DFT results

| Formula | Space group | System | Functional | Result |
|---|---|---|---|---|
| monoclinic Ca2Pt2Ge | C2/c, #15 | (110)-oriented surface | DFT (LDA) | WF 2.69 eV |
| Ca4Al2Si2O11 | C2 | - | DFT (r2SCAN) | ΔHf -3.30 eV/atom |